Simulation summary

[PW91] 4H-SiC, neutral carbon vacancy (VC) (site 1 of 2), 32-atom host supercell, C-rich regime (remark: doubtful: it includes the strain energy of another functional's geometry): defect formation energy = 4.2 eV
[r2SCAN] trigonal In5AlN6 (No. 156), neutral indium vacancy (VIn) (site 2 of 5), 36-atom supercell, referenced to the pure elements: defect formation energy = 6.5 eV